{"compound": "ordered Al0.5Ga0.5AsO4", "space_group": "I-4m2, no. 119", "method": "DFT (LDA)", "remark": "doubtful: it includes the strain energy of another functional's geometry", "formation energy referenced to the I41/amd phases of GaAsO4 and AlAsO4 [meV per atom]": 1.360}